DFT results

With r²SCAN, we obtain for GaGe2Si2As (space group P3m1) a formation energy of -0.12 eV atom⁻¹.